Crystal, Symmetry, System, Functional, Remark, Result
tetragonal U₂Rh₂In(1 0 0) surface, P4/mbm, 11.3 Å film, DFT-PBEsol, -, magnetization M 0.69 μ_B/atom
orthorhombic Ti₅In(0 1 0) surface, Amm2, 8.8 Å film, DFT-r2SCAN, -, average nearest-neighbor distance 2.706 angstrom; height difference between the highest and lowest nuclei in the film 7.311 angstrom; smallest interatomic separation 2.606 angstrom
ScIn3GaN5, R3m, "(11-20) surface, 3.4 Å film", DFT-PBEsol, -, surface energy per unit area 1.23 J m⁻²
TaSn4Se10, P-3m1, -, r2SCAN+D3(BJ), -, lattice constant a 3.760 angstrom; unit-cell edge length c 31.18 angstrom
monoclinic CoI₂O₆, P2₁, "substitutional sulfur on the oxygen site (site 1 of 6), 1 in 24", MS0, doubtful: it includes the strain energy of another functional's geometry, substitutional energy 2.49 eV
LaCuO3, Pbcm, "(010) surface, 12.6 Å film", DFT-r2SCAN, -, surface energy per unit area 1.05 J m⁻²
Cr3Si-type triniobium aluminide, -, "substitutional platinum on the aluminum site, 25% Pt", DFT-HSE06, -, density of electronic states g(E) within roughly 0.4 eV on either side of the Fermi level 0.786 states/eV per atom
D022 niobium trialuminide, -, "substitutional cobalt on the aluminum site (site 2 of 2), 1 in 27", DFT-HSE06, doubtful, total magnetic moment per cell 2.647 Bohr magnetons
NbPd2, Immm, -, DFT-r2SCAN, -, lattice constant a 2.827 angstrom; b-axis length 3.928 angstrom; unit-cell edge length c 8.415 angstrom; density 10.87 g cm⁻³; average nearest-neighbor distance 2.795 angstrom; smallest interatomic separation 2.795 angstrom
Pd2Ni3, Pm, -, DFT-r2SCAN, -, density of electronic states g(E) within roughly 0.4 eV on either side of the Fermi level 0.891 states/eV per atom; spin polarization ratio near the Fermi energy -66.21 %; largest local spin magnetic moment μ_spin 1.005 Bohr magnetons
monoclinic Mg₃MoN₄(0 0 1) surface, C2/m, 12.1 Å film, DFT-PBEsol, -, electron affinity 2.43 eV
ZrS2Br2, -, sheet, DFT (LDA), -, electron affinity 4.87 eV
thortveitite-type cobalt pyroarsenate(1 1 0) surface, -, 9.9 Å film, HISS, -, magnetization M 0.55 μ_B/atom
NaMg2AlSe4, I-42m, "(100) surface, 9.4 Å film", SOGGA, -, electron affinity 3.89 eV
tetragonal Hf₂Co₂Au(1 0 1) surface, P4/mbm, 10.2 Å film, DFT-PBEsol, -, density of electronic states g(E) within roughly 0.2 eV on either side of the Fermi level 0.800 states/eV per atom
Ga4Se3S, C2/m, "sheet, 1 layer", r2SCAN-L, doubtful: it includes the strain energy of another functional's geometry, formation energy from the elements -0.67 eV/atom
trigonal Ir₂HgO₆, P3̄1m, "neutral missing iridium atom, 27-atom cell", DFT-r2SCAN, -, density of electronic states g(E) within roughly 0.4 eV on either side of the Fermi level 0.598 states/eV per atom; spin polarization ratio near the Fermi energy -6.06 %; largest local spin magnetic moment μ_spin 0.307 Bohr magnetons
Sr4SbP2, I-42d, "In substituting for Sb, 1 in 4", DFT-HSE06, -, substitutional energy 0.37 eV
FeMnAl2, P4/mmm, "neutral Fe vacancy, 32-atom cell, from the pure elements", r2SCAN+rVV10, doubtful: it relaxed to a cell whose proportions differ from the given one's by over 8%, energy of formation 0.43 eV
Hf2Nb2S7Te, Cm, "N substituting for S (site 2 of 7), 1 in 14", rVV10, -, substitutional energy 0.64 eV
rhombohedral TiZn₆, R3̄m, "neutral missing zinc atom (next to 1 Ti and 10 Zn), 28-atom cell", DFT-HSE06, -, density of electronic states g(E) within roughly 0.4 eV on either side of the Fermi level 0.334 states/eV per atom
monoclinic rubidium lithium molybdate, Cc, "substitutional sodium on the lithium site, 1 in 4", vdW-DF3-opt2, doubtful: it includes the strain energy of another functional's geometry, substitutional energy 0.88 eV
monoclinic Zr₂Co₃Si₅, C2/c, "substitutional germanium on the silicon site (site 1 of 3), 1 in 20", DFT-PBEsol, -, substitutional energy 0.70 eV
rhombohedral HgGeF₆, R3̄, "substitutional zinc on the mercury site, 1 in 4", vdW-DF3-opt1, -, substitutional energy -2.46 eV